Calculated properties

r²SCAN gives Ni₂AgIn (P4/mmm) an E_form of 0.04 eV per atom.
HSE predicts that Rb₂MnI₄ (I4/mmm) (-2.25% isotropic strain within the (001) plane) has a total magnetic moment per atom of 0.00 Bohr magnetons per atom.